formula & symmetry & system & method & result \\
\hline
Sn$_3$InNb$_{12}$(101) surface & Pmmm & - & DFT-PBEsol & vacuum work function 4.15 eV \\
KLaS4 & P4/nbm & (110) surface & r2SCAN+rVV10 & surface energy σ 0.48 J/m2 \\
Ca$_4$LaO$_{10}$B$_3$ & Cm & site: Ca1 & r2SCAN+U, at the excited state's structure & Eu²⁺ 5d electron binding energy relative to the conduction band edge 0.94 eV \\
MgNa$_6$O$_4$ & P6$_3$mc & - & DFT-r2SCAN & formation energy -1.64 eV/atom \\